Simulation summary

Task: estimate the DFT (PBEsol) result for TaP2 (C2/m).
Answer: mean Ta-site bond distance (CN = 11) 2.736 Å